DFT results

crystal  symmetry  system  theory  remark  result
OH* adlayer on Sc–Si-terminated ScSi(010) (axis lengths c < a < b)  -  lateral cell area: 1.16 nm²  rev-vdW-DF2  not checked against measurements; the surface itself rearranges  mean formation energy per adsorbate (6.9 per nm², against H2O(g) and H2(g)) -1.64 eV; mean formation energy per adsorbate (8.6 per nm², against H2O(g) and H2(g)) -1.61 eV; mean formation energy per adsorbate (10.3 per nm², against H2O(g) and H2(g)) -1.58 eV; mean formation energy per adsorbate (12.0 per nm², against H2O(g) and H2(g)) -1.51 eV; mean formation energy per adsorbate (13.8 per nm², against H2O(g) and H2(g)) -1.45 eV
reaction Mo((CH3)3CN)2(N(CH3)2)2* → Mo(CH3C(CH2)(CH3)N)((CH3)3CN)(N(CH3)2)2* + H* on Mo(110) precovered with 9.1 O per nm²  -  lateral cell area: 1.75 nm²  RPBE//rev-vdW-DF2  -  energy of the transition state relative to the gas-phase reactant 3.35 eV; energy of the transition state less that on the clean surface, both relative to the gas 2.84 eV
acac* + CH3OH* → Hacac* + CH3O* on Ir(111)  -  Hacac: acetylacetone (enol), acac: acetylacetonate  rev-vdW-DF2  not checked against measurements  reaction energy (each species adsorbed separately) 0.27 eV
NiSi2  Fm-3m  free-standing (111) nanofilm (thickness 0.62 nm), 6 atomic planes, both sides ending in Si 0.78 Å above the adjacent Ni plane as cut, ordered H overlayer adsorbed on the upper side at 8 atoms nm⁻², current in the [10-1] direction at 300 K  r²SCAN  not checked against measurements; magnetic here, unlike the bulk, perhaps spuriously; for the clean film: a slightly lower magnetic state may exist  ratio to the clean film's ballistic conductance (along the same crystal direction) 0.828
the intermediate in the aqueous cleavage of the Ge-F bond of [GeF4-F]⁻ by OH⁻  -  3 further explicit waters, etchant at 1 mol/L, associative path; at this point: adduct  ωB97M-V/SMD//B3LYP-D4  continuum solvation is poor at so high a charge  Ge-F Wiberg bond order (bond to the leaving group) 0.47; intrinsic atomic orbital charge on the central Ge 1.85 e; intrinsic atomic orbital charge on the leaving F -0.62 e; Ge-O Wiberg bond order (new bond) 0.60
gas-phase reaction SiH3(iPr) → SiH3 + iPr  -  -  ωB97M(2)//PBE0-D3(BJ)  -  bond dissociation enthalpy at 298 K 345.9 kJ/mol
amorphous ternary oxide containing indium and zinc in a mole ratio of 1 to 1  -  O atom (bonded to 2 In and 1 Zn at 1.98 to 2.09 Å), quenched structure 2, no defects  HSE06 on r2SCAN geometries  such values missed their lab check; a learned potential made the glass  quadrupole coupling C_Q of ¹⁷O 5.61 MHz
clean Ru(0001) surface  -  Mo atom (bonded to 2 O and 2 Cl, and to Ru of the surface) of intact adsorbed MoO2Cl2, adsorbed at an areal density of 0.99/nm²  RPBE ΔSCF on r2SCAN+rVV10 geometries  its lab check passed, but had no case like this; partly dissociated, with a bond stretched by over 18%; its calibration, in a metal, may not carry over; at best metastable, as a reacted form is lower; less sure for a transition metal in a compound  core-level Mo 3d5/2 binding energy (from the Fermi level, calibrated to one measured line) 228.92 eV
an As dangling bond (backed by one Al, one Ga and one In) near the interface of Al2O3 on As-terminated In0.5Ga0.5As(001)  -  1.1 Å into the In0.5Ga0.5As from interface 1, the upper As-terminated (001) face of In0.5Ga0.5As against Al2O3, total charge -1, reaction: As-H + H in a bond of the channel → bare As + H2  HSE06  one path at one site in one model; the bonds that change differ from those named; the H2 is bound to the site; not checked against measurements  forward barrier 1.15 eV
isolated neutral Rh–Hf diatomic system  -  lowest-energy electronic state found  scalar-relativistic r2SCAN  -  highest occupied orbital energy (1.4 Å apart) -3.40 eV; highest occupied orbital energy (1.5 Å apart) -3.41 eV; highest occupied orbital energy (1.6 Å apart) -3.43 eV; highest occupied orbital energy (1.8 Å apart) -3.48 eV; highest occupied orbital energy (2 Å apart) -3.58 eV
F⁻-induced Si–O bond scission in Si(CH3)2(OH)–OSiH3 (low-k SiCOH cluster model) in aqueous solution  -  associative pathway, 3 additional explicit waters, etchant concentration 1 mol/L  DLPNO-CCSD(T)/CBS//B3LYP-D4 plus ωB97M-V/SMD solvation  this method missed its lab check  Gibbs energy of the reactant complex relative to the separated reactants (25 °C) 30.6 kJ/mol; Gibbs energy of the first transition state relative to the separated reactants (Si-F forms, 25 °C) 72.5 kJ/mol; Gibbs energy of the intermediate relative to the separated reactants (adduct, 25 °C) 64.5 kJ/mol; Gibbs energy of the second transition state relative to the separated reactants (Si-O breaks, 25 °C) 81.6 kJ/mol; Gibbs energy of the product complex relative to the separated reactants (25 °C) 38.4 kJ/mol
amorphous ternary oxide containing indium and gallium in a mole ratio of 1 to 1  -  O atom (bonded to 2 In and 2 Ga; 2.71 Å from the defect) at an O vacancy holding one H (charge -1; as H on metal; the missing O was bonded to 1 In and 2 Ga; nearest metals Ga at 1.9 Å, Ga at 2.0 Å, In at 2.2 Å, In at 3.1 Å and Ga at 3.2 Å)  r²SCAN  not checked against measurements; a learned potential made the glass; it may ionize in a larger cell; metals trap two of the electrons, and in HSE06 such forms are almost never as stable as charge +1; without the cell's charged background, about 0.2 eV higher per unit of positive charge; with the core hole its sign may differ  initial-state O 1s binding-energy shift (relative to its element's mean in the defect-free film) 0.70 eV; initial-state O 1s binding-energy shift (relative to the same atom without the defect) 0.15 eV